Compound & Symmetry & System & Method & Result \\
\hline
Ba4GeTe2 & I-42d, #122 & temperature: 300 & r2SCAN meta-GGA & share of the heat-carrying phonons' scattering that is by four-phonon collisions at 300 K by the Boltzmann equation in r2SCAN 12 %; free path beyond which half of the heat is carried at 300 K by the Boltzmann equation in r2SCAN 8.6 nm \\
Na3HO & R-3m, #166 & - & the Bethe-Salpeter equation (on r²SCAN's bands) & binding energy of the lowest singlet exciton by the Bethe-Salpeter equation 1.003 eV; height of the lowest singlet exciton above the lowest triplet 154.4 meV \\